A Si dangling bond (backed by three O) (charge +1; 3.4 Å into the amorphous SiO2 from the interface; nearest its centre are Si at 0.0 Å, O at 1.6 Å and O at 1.6 Å) in a stack of Si(001)–SiO$_{2}$ interface model 4 was studied in PBEsol on HSE06 geometries (remark: atoms' shifts narrowly missed their lab check; one small model of the interface), where its defect-induced initial-state O 1s binding-energy shift for one atom 3.7 Å from the defect center (lower-valued of 2 site types at that distance) equals 1.18 eV, its defect-induced chemical shift of the oxygen 1s binding energy (initial state, one atom, higher-valued of 2 environments at 3.7 Å from the defect centre) equals 1.39 eV, its initial-state contribution to the defect-induced O 1s binding-energy shift of an atom 3.9 Å from the defect's center equals 1.12 eV, its defect-induced initial-state O 1s binding-energy shift for one atom 4.0 Å from the defect center (lower-valued of 2 site types at that distance) equals 0.49 eV and its defect-induced chemical shift of the oxygen 1s binding energy (initial state, one atom, higher-valued of 2 environments at 4.0 Å from the defect centre) equals 0.77 eV.